DFT results

tetragonal Ir5Pt3 [No. 123], pressure: 7.5 GPa by r2SCAN meta-GGA → mean atomic volume 14.3 Å³/atom
cubic Cs2RuZnC6N6 [No. 225] by r2SCAN meta-GGA (remark: doubtful) → average electron effective mass 2.19 m0